Relaxed structures from a DFT study of O substituting for N at the Σ7 (21-30) twin boundary in WC-type TaN

They can include metastable forms and reference structures, such as a clean host or a free molecule. Learned potentials proposed many of the starting structures, and made any amorphous part.

A periodic cell (N103OTa104), relaxed in r2SCAN with the first 28 atoms held:
208
Lattice="5.7695 7.7693 0 -5.7695 7.7693 0 0 0 26.0802" pbc="T T T"
Ta -1.442 2.831 0.333
Ta 1.442 2.83 0.333
Ta -1.442 10.6 0.333
Ta 1.442 10.6 0.333
N -1.442 4.855 1.131
N 1.442 4.854 1.131
N -1.442 12.624 1.131
N 1.442 12.624 1.131
Ta -4.327 6.792 1.42
Ta -1.442 6.792 1.42
Ta 1.442 6.791 1.42
Ta 4.327 6.792 1.42
Ta -1.442 5.157 24.476
Ta 1.442 5.157 24.476
Ta -1.442 12.926 24.476
Ta 1.442 12.926 24.476
N -4.327 9.416 24.721
N -1.442 9.416 24.721
N 1.442 9.416 24.721
N 4.327 9.416 24.721
Ta 0 0.163 25.132
N 0 3.783 25.09
Ta -2.885 7.933 25.132
Ta 0 7.933 25.132
Ta 2.885 7.933 25.132
N -2.885 11.553 25.09
N 0 11.553 25.09
N 2.885 11.553 25.09
N -1.442 2.608 2.398
N 1.442 2.608 2.398
N -1.442 10.377 2.398
N 1.443 10.378 2.398
Ta -2.885 4.201 2.546
Ta 0 4.201 2.546
Ta 2.885 4.201 2.546
Ta 0 11.97 2.546
N -4.327 7.649 3.291
N -1.442 7.649 3.291
N 1.442 7.649 3.29
N 4.327 7.649 3.29
Ta 0 1.467 3.484
Ta -2.885 9.236 3.484
Ta 0 9.236 3.484
Ta 2.885 9.236 3.483
N -1.442 4.826 4.152
N 1.442 4.826 4.152
N -1.442 12.595 4.152
N 1.442 12.595 4.152
Ta -2.885 6.488 4.429
Ta 0 6.488 4.429
Ta 2.885 6.487 4.427
Ta 0 14.257 4.429
N -1.442 2.028 5.104
N 1.442 2.027 5.105
N -1.442 9.797 5.104
N 1.442 9.797 5.104
Ta 0 3.706 5.433
Ta -2.885 11.475 5.432
Ta 0 11.475 5.433
Ta 2.885 11.476 5.433
N -4.327 7.029 6.052
N -1.442 7.029 6.052
N 1.442 7.029 6.051
N 4.327 7.03 6.051
Ta 0 0.928 6.381
Ta -2.885 8.696 6.381
Ta 0 8.698 6.381
Ta 2.885 8.699 6.38
N -1.441 4.257 7.025
N 1.442 4.255 7.027
N -1.442 12.024 7.027
N 1.441 12.026 7.025
Ta -2.885 5.927 7.34
Ta 0 5.926 7.339
Ta 2.885 5.928 7.333
Ta 0 13.695 7.339
N -4.326 9.262 7.988
N -1.444 9.262 7.988
N 1.44 9.265 7.987
N 4.33 9.265 7.987
Ta 0.005 3.158 8.343
Ta -2.885 10.922 8.341
Ta -0.005 10.927 8.343
Ta 2.885 10.925 8.337
N -4.328 6.469 8.931
N -1.442 6.469 8.931
N 1.446 6.473 8.927
N 4.323 6.473 8.927
Ta -0.002 0.376 9.261
Ta -2.885 8.14 9.259
Ta 0.002 8.145 9.261
Ta 2.885 8.153 9.26
N -1.44 3.811 9.762
N 1.459 3.812 9.781
N -1.459 11.581 9.781
N 1.44 11.58 9.762
Ta 2.884 5.38 10.231
Ta -2.885 5.342 10.274
Ta 0.003 5.338 10.279
Ta -0.003 13.108 10.279
N -4.333 8.469 10.772
N -1.436 8.469 10.772
N 1.443 8.483 10.78
N 4.326 8.483 10.78
Ta -1.434 2.606 11.432
Ta 1.435 2.558 11.438
Ta -1.435 10.327 11.438
Ta 1.433 10.375 11.432
N -4.328 6.118 11.684
N -1.442 6.118 11.684
N 1.457 6.109 11.682
N 4.312 6.109 11.682
N -2.885 3.98 12.047
N 0.007 3.987 12.046
O 2.885 4.008 12.024
N -0.007 11.757 12.046
Ta -2.885 7.603 12.1
Ta 0.005 7.599 12.096
Ta 2.884 7.606 12.096
Ta -0.005 15.368 12.096
Ta -1.435 4.935 13.371
Ta 1.425 4.96 13.398
Ta -1.426 12.729 13.398
Ta 1.435 12.704 13.371
N 1.449 2.935 14.134
N -1.449 10.704 14.134
N -1.442 2.913 14.17
N 1.442 10.683 14.17
Ta 1.442 8.747 14.464
Ta 4.327 8.747 14.464
Ta -4.323 8.76 14.458
Ta -1.447 8.76 14.458
N -1.444 5.161 15.438
N 1.44 5.168 15.446
N -1.44 12.937 15.446
N 1.443 12.93 15.438
Ta -0.001 3.57 15.581
Ta -2.885 11.343 15.577
Ta 0 11.339 15.581
Ta 2.884 11.337 15.584
N -4.326 7.892 16.324
N -1.443 7.892 16.323
N 1.441 7.89 16.332
N 4.329 7.89 16.332
Ta -2.885 6.303 16.52
Ta -0.002 6.304 16.525
Ta 2.885 6.307 16.528
Ta 0.002 14.073 16.525
N -1.442 2.944 17.189
N 1.442 2.946 17.185
N -1.443 10.715 17.185
N 1.442 10.713 17.189
Ta 0 1.283 17.466
Ta -2.885 9.053 17.463
Ta -0.001 9.052 17.466
Ta 2.885 9.053 17.469
N -1.443 5.742 18.141
N 1.442 5.742 18.143
N -1.442 13.511 18.143
N 1.442 13.511 18.141
Ta -2.885 4.063 18.47
Ta 0 4.062 18.47
Ta 2.885 4.062 18.468
Ta 0 11.832 18.47
N -4.327 8.509 19.088
N -1.443 8.509 19.088
N 1.442 8.509 19.09
N 4.327 8.509 19.09
Ta -2.885 6.841 19.417
Ta 0 6.841 19.419
Ta 2.885 6.841 19.42
Ta 0 14.611 19.419
N -1.442 3.511 20.061
N 1.443 3.51 20.061
N -1.443 11.28 20.061
N 1.442 11.28 20.061
Ta 0 1.84 20.377
Ta -2.885 9.609 20.376
Ta 0 9.609 20.377
Ta 2.885 9.609 20.378
N -4.327 6.274 21.023
N -1.442 6.274 21.023
N 1.442 6.274 21.024
N 4.327 6.274 21.024
Ta -2.885 4.613 21.374
Ta 0 4.613 21.374
Ta 2.885 4.613 21.373
Ta 0 12.382 21.374
N -4.327 9.065 21.968
N -1.443 9.065 21.968
N 1.442 9.065 21.968
N 4.327 9.065 21.968
Ta -2.885 7.389 22.299
Ta 0 7.389 22.299
Ta 2.885 7.388 22.3
Ta 0 15.158 22.299
N -1.443 3.956 22.8
N 1.442 3.956 22.8
N -1.443 11.726 22.8
N 1.442 11.726 22.8
Ta 0 2.423 23.309
Ta -2.885 10.192 23.309
Ta 0 10.192 23.309
Ta 2.885 10.192 23.309
N -4.327 7.047 23.816
N -1.442 7.047 23.816
N 1.442 7.047 23.816
N 4.327 7.047 23.816

A periodic cell (N103OTa104), relaxed in r2SCAN with the first 28 atoms held:
208
Lattice="5.7695 7.7693 0 -5.7695 7.7693 0 0 0 26.0802" pbc="T T T"
Ta -1.442 2.831 0.333
Ta 1.442 2.83 0.333
Ta -1.442 10.6 0.333
Ta 1.442 10.6 0.333
N -1.442 4.855 1.131
N 1.442 4.854 1.131
N -1.442 12.624 1.131
N 1.442 12.624 1.131
Ta -4.327 6.792 1.42
Ta -1.442 6.792 1.42
Ta 1.442 6.791 1.42
Ta 4.327 6.792 1.42
Ta -1.442 5.157 24.476
Ta 1.442 5.157 24.476
Ta -1.442 12.926 24.476
Ta 1.442 12.926 24.476
N -4.327 9.416 24.721
N -1.442 9.416 24.721
N 1.442 9.416 24.721
N 4.327 9.416 24.721
Ta 0 0.163 25.132
N 0 3.783 25.09
Ta -2.885 7.933 25.132
Ta 0 7.933 25.132
Ta 2.885 7.933 25.132
N -2.885 11.553 25.09
N 0 11.553 25.09
N 2.885 11.553 25.09
N -1.442 2.609 2.398
N 1.442 2.609 2.397
N -1.442 10.378 2.397
N 1.443 10.378 2.397
Ta -2.885 4.202 2.545
Ta 0 4.202 2.545
Ta 2.885 4.202 2.544
Ta 0 11.971 2.545
N -4.327 7.65 3.289
N -1.442 7.65 3.289
N 1.442 7.65 3.289
N 4.327 7.651 3.289
Ta 0 1.468 3.482
Ta -2.885 9.237 3.481
Ta 0 9.237 3.481
Ta 2.885 9.237 3.482
N -1.442 4.827 4.15
N 1.442 4.827 4.149
N -1.442 12.597 4.149
N 1.443 12.597 4.149
Ta -2.885 6.489 4.427
Ta 0 6.489 4.427
Ta 2.885 6.489 4.427
Ta 0 14.258 4.427
N -1.442 2.029 5.102
N 1.442 2.029 5.101
N -1.442 9.798 5.1
N 1.443 9.798 5.101
Ta 0 3.708 5.43
Ta -2.885 11.477 5.428
Ta 0 11.477 5.428
Ta 2.885 11.477 5.43
N -4.327 7.031 6.049
N -1.442 7.03 6.049
N 1.443 7.031 6.049
N 4.327 7.032 6.05
Ta 0 0.93 6.379
Ta -2.885 8.698 6.377
Ta 0 8.698 6.377
Ta 2.885 8.7 6.379
N -1.442 4.26 7.022
N 1.442 4.26 7.02
N -1.442 12.03 7.016
N 1.443 12.029 7.02
Ta -2.885 5.93 7.337
Ta 0 5.93 7.337
Ta 2.885 5.931 7.335
Ta 0 13.7 7.335
N -4.327 9.264 7.984
N -1.442 9.263 7.979
N 1.443 9.264 7.984
N 4.327 9.266 7.986
Ta 0 3.158 8.335
Ta -2.887 10.927 8.326
Ta 0.002 10.927 8.326
Ta 2.885 10.927 8.335
N -4.328 6.475 8.928
N -1.442 6.472 8.928
N 1.444 6.475 8.928
N 4.327 6.476 8.929
Ta 0 0.381 9.262
Ta -2.885 8.148 9.258
Ta 0.001 8.148 9.258
Ta 2.885 8.151 9.262
N -1.442 11.6 9.729
N -1.442 3.814 9.761
N 1.446 3.818 9.759
N 1.439 11.587 9.759
Ta -2.884 5.347 10.27
Ta -0.001 5.347 10.27
Ta 2.883 5.354 10.263
Ta 0.001 13.123 10.263
N -4.327 8.483 10.779
N -1.442 8.474 10.773
N 1.442 8.483 10.779
N 4.327 8.487 10.781
Ta -1.442 10.38 11.346
Ta -1.442 2.609 11.434
Ta 1.45 2.605 11.424
Ta 1.435 10.374 11.424
N -4.329 6.116 11.682
N -1.442 6.118 11.684
N 1.444 6.116 11.682
N 4.327 6.127 11.679
N -2.889 3.98 12.049
N 0.004 3.98 12.049
N 2.908 3.966 12.063
Ta -2.884 7.605 12.1
Ta -0.001 7.605 12.1
Ta 2.883 7.606 12.099
N -0.024 11.735 12.063
Ta 0.002 15.375 12.099
Ta -1.442 12.726 13.346
Ta -1.442 4.933 13.372
Ta 1.449 4.93 13.369
Ta 1.436 12.699 13.369
N -1.442 2.91 14.171
N 1.461 2.91 14.178
O -1.442 10.678 14.239
N 1.424 10.679 14.178
Ta -4.32 8.742 14.468
Ta -1.442 8.713 14.485
Ta 1.436 8.742 14.468
Ta 4.327 8.743 14.464
N -1.443 5.156 15.44
N 1.441 5.16 15.441
N -1.443 12.925 15.428
N 1.443 12.929 15.441
Ta 0 3.564 15.583
Ta 2.884 11.333 15.583
Ta -2.9 11.353 15.608
Ta 0.016 11.353 15.608
N -4.326 7.885 16.336
N -1.442 7.873 16.327
N 1.441 7.885 16.336
N 4.327 7.887 16.334
Ta -2.886 6.294 16.528
Ta 0.001 6.294 16.528
Ta 2.885 6.302 16.528
Ta 0 14.072 16.528
N -1.442 2.94 17.19
N 1.448 2.947 17.192
N -1.442 10.711 17.19
N 1.437 10.716 17.192
Ta 0 1.28 17.47
Ta -2.885 9.049 17.471
Ta 0 9.049 17.471
Ta 2.885 9.049 17.471
N -1.442 5.736 18.145
N 1.442 5.739 18.146
N -1.443 13.509 18.145
N 1.443 13.508 18.146
Ta -2.884 4.059 18.473
Ta 0 4.059 18.473
Ta 2.885 4.062 18.476
Ta 0 11.831 18.476
N -4.326 8.507 19.092
N -1.442 8.506 19.09
N 1.441 8.507 19.092
N 4.327 8.507 19.092
Ta -2.885 6.838 19.421
Ta 0 6.838 19.421
Ta 2.885 6.839 19.422
Ta 0 14.609 19.422
N -1.442 3.508 20.064
N 1.442 3.508 20.065
N -1.442 11.278 20.065
N 1.442 11.278 20.064
Ta 0 1.838 20.38
Ta -2.885 9.607 20.38
Ta 0 9.607 20.38
Ta 2.885 9.607 20.38
N -4.327 6.273 21.026
N -1.442 6.272 21.025
N 1.442 6.273 21.026
N 4.327 6.273 21.026
Ta -2.885 4.611 21.376
Ta 0 4.611 21.376
Ta 2.884 4.612 21.377
Ta 0 12.381 21.377
N -4.327 9.063 21.97
N -1.442 9.063 21.969
N 1.442 9.063 21.97
N 4.327 9.064 21.97
Ta -2.885 7.387 22.301
Ta 0 7.387 22.301
Ta 2.885 7.388 22.301
Ta 0 15.157 22.301
N -1.443 3.955 22.801
N 1.442 3.955 22.801
N -1.442 11.724 22.801
N 1.442 11.724 22.801
Ta 0 2.422 23.31
Ta -2.885 10.191 23.31
Ta 0 10.191 23.31
Ta 2.885 10.191 23.31
N -4.327 7.047 23.817
N -1.442 7.047 23.817
N 1.442 7.047 23.817
N 4.327 7.047 23.817

A periodic cell (N103OTa104), relaxed in r2SCAN with the first 28 atoms held:
208
Lattice="5.7695 7.7693 0 -5.7695 7.7693 0 0 0 26.0802" pbc="T T T"
Ta -1.442 2.831 0.333
Ta 1.442 2.83 0.333
Ta -1.442 10.6 0.333
Ta 1.442 10.6 0.333
N -1.442 4.855 1.131
N 1.442 4.854 1.131
N -1.442 12.624 1.131
N 1.442 12.624 1.131
Ta -4.327 6.792 1.42
Ta -1.442 6.792 1.42
Ta 1.442 6.791 1.42
Ta 4.327 6.792 1.42
Ta -1.442 5.157 24.476
Ta 1.442 5.157 24.476
Ta -1.442 12.926 24.476
Ta 1.442 12.926 24.476
N -4.327 9.416 24.721
N -1.442 9.416 24.721
N 1.442 9.416 24.721
N 4.327 9.416 24.721
Ta 0 0.163 25.132
N 0 3.783 25.09
Ta -2.885 7.933 25.132
Ta 0 7.933 25.132
Ta 2.885 7.933 25.132
N -2.885 11.553 25.09
N 0 11.553 25.09
N 2.885 11.553 25.09
N -1.442 2.608 2.398
N 1.442 2.608 2.398
N -1.442 10.378 2.398
N 1.443 10.378 2.398
Ta -2.885 4.202 2.545
Ta 0 4.201 2.545
Ta 2.885 4.201 2.545
Ta 0 11.971 2.545
N -4.327 7.65 3.29
N -1.442 7.65 3.29
N 1.443 7.65 3.29
N 4.327 7.65 3.291
Ta 0 1.467 3.484
Ta -2.885 9.237 3.483
Ta 0 9.236 3.483
Ta 2.885 9.237 3.484
N -1.442 4.827 4.151
N 1.442 4.827 4.151
N -1.442 12.596 4.151
N 1.442 12.596 4.151
Ta -2.885 6.489 4.428
Ta 0 6.488 4.428
Ta 2.885 6.489 4.428
Ta 0 14.258 4.428
N -1.442 2.028 5.105
N 1.442 2.029 5.104
N -1.442 9.798 5.103
N 1.443 9.798 5.104
Ta 0 3.708 5.432
Ta -2.885 11.477 5.43
Ta 0 11.477 5.43
Ta 2.885 11.477 5.432
N -4.327 7.031 6.051
N -1.442 7.031 6.051
N 1.442 7.031 6.051
N 4.327 7.03 6.053
Ta 0 0.929 6.381
Ta -2.885 8.699 6.379
Ta 0 8.699 6.379
Ta 2.885 8.699 6.381
N -1.442 4.259 7.025
N 1.441 4.26 7.023
N -1.442 12.029 7.021
N 1.443 12.029 7.023
Ta -2.884 5.931 7.338
Ta -0.001 5.931 7.338
Ta 2.884 5.93 7.336
Ta 0 13.699 7.336
N -4.329 9.264 7.988
N -1.443 9.266 7.984
N 1.444 9.264 7.988
N 4.327 9.263 7.99
Ta 0 3.158 8.338
Ta -2.885 10.925 8.332
Ta 0 10.925 8.332
Ta 2.884 10.928 8.337
N -4.327 6.474 8.926
N -1.442 6.477 8.929
N 1.443 6.474 8.927
N 4.327 6.464 8.941
Ta 0 0.378 9.268
Ta 2.884 8.147 9.268
Ta -2.884 8.152 9.262
Ta -0.001 8.152 9.262
N -1.442 3.816 9.76
N 1.446 3.823 9.761
N -1.442 11.585 9.759
N 1.439 11.592 9.761
Ta 2.861 5.339 10.245
Ta 0.023 13.108 10.245
Ta -2.882 5.352 10.274
Ta -0.003 5.352 10.274
N -4.327 8.49 10.783
N -1.442 8.493 10.775
N 1.442 8.49 10.783
N 4.327 8.473 10.795
Ta -1.443 2.608 11.431
Ta 1.444 2.611 11.442
Ta -1.442 10.383 11.433
Ta 1.44 10.38 11.442
N -4.33 6.126 11.68
N -1.443 6.125 11.682
N 1.445 6.126 11.68
O 4.327 6.107 11.669
N -2.884 3.988 12.046
N -0.001 3.988 12.046
N 2.894 4.011 12.041
N -0.01 11.78 12.041
Ta -2.884 7.612 12.097
Ta -0.001 7.611 12.097
Ta 2.869 7.62 12.105
Ta 0.015 15.389 12.105
Ta -1.442 4.939 13.371
Ta 1.446 4.944 13.372
Ta -1.443 12.697 13.398
Ta 1.438 12.713 13.372
N -1.442 2.915 14.17
N 1.443 2.922 14.162
N -1.442 10.699 14.164
N 1.442 10.691 14.162
Ta 4.327 8.746 14.464
Ta -4.328 8.755 14.459
Ta -1.442 8.757 14.462
Ta 1.443 8.755 14.458
N -1.443 5.163 15.436
N 1.442 5.165 15.438
N -1.443 12.93 15.446
N 1.442 12.934 15.438
Ta 0 3.57 15.583
Ta -2.887 11.34 15.586
Ta 0.002 11.34 15.586
Ta 2.885 11.34 15.583
N -4.328 7.89 16.328
N -1.442 7.891 16.327
N 1.443 7.89 16.328
N 4.327 7.888 16.331
Ta -2.885 6.304 16.523
Ta -0.001 6.304 16.523
Ta 2.883 6.304 16.528
Ta 0.001 14.073 16.528
N -1.442 2.944 17.189
N 1.442 2.944 17.189
N -1.442 10.713 17.19
N 1.443 10.713 17.189
Ta 0 1.283 17.468
Ta -2.885 9.052 17.467
Ta 0 9.052 17.467
Ta 2.885 9.052 17.468
N -1.443 5.741 18.142
N 1.442 5.742 18.143
N -1.443 13.51 18.144
N 1.442 13.511 18.143
Ta -2.885 4.062 18.471
Ta 0 4.062 18.471
Ta 2.884 4.062 18.471
Ta 0 11.831 18.471
N -4.327 8.509 19.09
N -1.442 8.508 19.09
N 1.442 8.509 19.09
N 4.327 8.509 19.09
Ta -2.885 6.841 19.419
Ta 0 6.841 19.419
Ta 2.884 6.841 19.42
Ta 0 14.61 19.42
N -1.442 3.51 20.062
N 1.442 3.51 20.062
N -1.442 11.279 20.063
N 1.442 11.279 20.062
Ta 0 1.84 20.378
Ta -2.885 9.609 20.378
Ta 0 9.609 20.378
Ta 2.885 9.609 20.378
N -4.327 6.274 21.024
N -1.442 6.274 21.024
N 1.442 6.274 21.024
N 4.327 6.274 21.025
Ta -2.885 4.612 21.374
Ta 0 4.612 21.374
Ta 2.885 4.612 21.375
Ta 0 12.382 21.375
N -4.327 9.064 21.969
N -1.442 9.064 21.969
N 1.442 9.064 21.969
N 4.327 9.065 21.969
Ta -2.885 7.388 22.3
Ta 0 7.388 22.3
Ta 2.885 7.388 22.3
Ta 0 15.158 22.3
N -1.443 3.956 22.8
N 1.442 3.956 22.8
N -1.443 11.725 22.8
N 1.442 11.725 22.8
Ta 0 2.422 23.309
Ta -2.885 10.192 23.309
Ta 0 10.192 23.309
Ta 2.885 10.192 23.309
N -4.327 7.047 23.817
N -1.442 7.047 23.817
N 1.442 7.047 23.817
N 4.327 7.047 23.817

A periodic cell (N103OTa104), relaxed in r2SCAN with the first 28 atoms held:
208
Lattice="5.7695 7.7693 0 -5.7695 7.7693 0 0 0 26.0802" pbc="T T T"
Ta -1.442 2.831 0.333
Ta 1.442 2.83 0.333
Ta -1.442 10.6 0.333
Ta 1.442 10.6 0.333
N -1.442 4.855 1.131
N 1.442 4.854 1.131
N -1.442 12.624 1.131
N 1.442 12.624 1.131
Ta -4.327 6.792 1.42
Ta -1.442 6.792 1.42
Ta 1.442 6.791 1.42
Ta 4.327 6.792 1.42
Ta -1.442 5.157 24.476
Ta 1.442 5.157 24.476
Ta -1.442 12.926 24.476
Ta 1.442 12.926 24.476
N -4.327 9.416 24.721
N -1.442 9.416 24.721
N 1.442 9.416 24.721
N 4.327 9.416 24.721
Ta 0 0.163 25.132
N 0 3.783 25.09
Ta -2.885 7.933 25.132
Ta 0 7.933 25.132
Ta 2.885 7.933 25.132
N -2.885 11.553 25.09
N 0 11.553 25.09
N 2.885 11.553 25.09
N -1.442 2.608 2.399
N 1.442 2.608 2.399
N -1.442 10.378 2.399
N 1.443 10.378 2.399
Ta -2.885 4.202 2.545
Ta 0 4.202 2.546
Ta 2.885 4.201 2.546
Ta 0 11.971 2.546
N -4.328 7.65 3.292
N 1.443 7.649 3.292
N 4.327 7.649 3.292
N -1.442 7.65 3.291
Ta 0 1.468 3.485
Ta -2.885 9.237 3.483
Ta 0 9.237 3.483
Ta 2.885 9.237 3.485
N -1.442 4.828 4.152
N 1.443 4.827 4.153
N -1.442 12.595 4.156
N 1.442 12.597 4.153
Ta -2.885 6.49 4.43
Ta 0 6.489 4.43
Ta 2.885 6.488 4.431
Ta 0 14.258 4.431
N -1.442 2.03 5.105
N 1.442 2.03 5.104
N -1.442 9.8 5.105
N 1.443 9.799 5.104
Ta -0.001 3.709 5.432
Ta -2.885 11.478 5.433
Ta 0 11.478 5.433
Ta 2.885 11.478 5.432
N -4.327 7.032 6.055
N -1.442 7.035 6.054
N 1.442 7.032 6.055
N 4.327 7.029 6.058
Ta 0 0.93 6.381
Ta -2.885 8.701 6.381
Ta 0 8.701 6.381
Ta 2.885 8.7 6.381
N -1.443 4.262 7.025
N 1.443 4.259 7.025
N -1.443 12.024 7.042
N 1.441 12.029 7.025
Ta -2.884 5.934 7.341
Ta -0.001 5.934 7.341
Ta 2.883 5.93 7.346
Ta 0.001 13.699 7.346
N -4.323 9.273 7.983
N -1.443 9.278 7.998
N 1.438 9.273 7.983
N 4.327 9.266 7.987
Ta -0.001 3.16 8.337
Ta -2.898 10.924 8.321
Ta 0.013 10.924 8.322
Ta 2.885 10.929 8.337
N -4.326 6.479 8.931
N -1.443 6.481 8.93
N 1.441 6.479 8.931
N 4.327 6.461 8.943
Ta -0.001 0.382 9.264
Ta -2.884 8.158 9.268
Ta -0.001 8.158 9.268
Ta 2.885 8.151 9.264
N -1.442 3.818 9.759
N 1.45 3.814 9.762
O -1.442 11.556 9.796
N 1.435 11.583 9.762
Ta -2.883 5.35 10.269
Ta -0.002 5.35 10.269
Ta 2.867 5.363 10.283
Ta 0.017 13.133 10.283
N -4.329 8.489 10.778
N -1.442 8.501 10.781
N 1.444 8.489 10.778
N 4.327 8.49 10.777
Ta -1.442 2.612 11.432
Ta 1.442 2.607 11.437
Ta 1.443 10.377 11.437
Ta -1.442 10.307 11.632
N -4.334 6.122 11.671
N -1.443 6.128 11.677
N 1.449 6.122 11.671
N 4.327 6.126 11.678
N -2.885 3.989 12.044
N 0 3.989 12.044
N 2.891 3.989 12.032
N -0.007 11.758 12.032
Ta -2.889 7.604 12.101
Ta 0.004 7.604 12.101
Ta 2.886 7.612 12.096
Ta -0.001 15.382 12.096
Ta -1.443 4.939 13.367
Ta 1.446 4.94 13.369
Ta -1.443 12.733 13.377
Ta 1.438 12.709 13.369
N -1.442 10.692 14.11
N -1.442 2.916 14.168
N 1.441 2.92 14.161
N 1.444 10.689 14.161
Ta 4.327 8.749 14.464
Ta -4.328 8.751 14.461
Ta -1.442 8.75 14.466
Ta 1.443 8.751 14.461
N -1.443 5.161 15.435
N 1.443 5.161 15.435
N -1.443 12.932 15.436
N 1.442 12.93 15.435
Ta 0 3.569 15.581
Ta -2.885 11.338 15.572
Ta 0 11.338 15.572
Ta 2.884 11.338 15.581
N -4.327 7.888 16.328
N -1.442 7.885 16.331
N 1.442 7.888 16.328
N 4.327 7.888 16.33
Ta -2.885 6.3 16.523
Ta 0 6.3 16.523
Ta 2.884 6.301 16.522
Ta 0 14.07 16.522
N -1.442 2.942 17.187
N 1.444 2.942 17.185
N -1.443 10.711 17.18
N 1.441 10.712 17.185
Ta 0 1.281 17.466
Ta 2.884 9.05 17.466
Ta -2.885 9.05 17.465
Ta 0 9.05 17.465
N -1.443 5.739 18.141
N 1.442 5.739 18.14
N -1.443 13.508 18.14
N 1.442 13.508 18.14
Ta -2.885 4.06 18.468
Ta 0 4.06 18.468
Ta 2.885 4.06 18.466
Ta 0 11.829 18.466
N -4.327 8.507 19.088
N -1.442 8.507 19.088
N 1.442 8.507 19.088
N 4.327 8.507 19.089
Ta -2.885 6.839 19.417
Ta 0 6.839 19.417
Ta 2.885 6.839 19.417
Ta 0 14.608 19.417
N -1.442 3.509 20.061
N 1.443 3.509 20.06
N -1.442 11.278 20.059
N 1.442 11.278 20.06
Ta 0 1.838 20.377
Ta -2.885 9.608 20.376
Ta 0 9.608 20.376
Ta 2.885 9.608 20.377
N -4.327 6.273 21.023
N -1.442 6.273 21.023
N 1.442 6.273 21.023
N 4.327 6.273 21.023
Ta -2.885 4.611 21.373
Ta 0 4.611 21.373
Ta 2.885 4.611 21.372
Ta 0 12.38 21.372
N -4.327 9.064 21.968
N -1.442 9.064 21.968
N 1.442 9.064 21.968
N 4.327 9.064 21.968
Ta -2.885 7.388 22.299
Ta 0 7.388 22.299
Ta 2.885 7.388 22.299
Ta 0 15.157 22.299
N -1.443 3.956 22.799
N 1.442 3.956 22.799
N -1.443 11.725 22.799
N 1.442 11.725 22.799
Ta 0 2.422 23.309
Ta -2.885 10.192 23.309
Ta 0 10.191 23.308
Ta 2.885 10.191 23.309
N -4.327 7.047 23.816
N -1.442 7.047 23.816
N 1.442 7.047 23.816
N 4.327 7.047 23.816
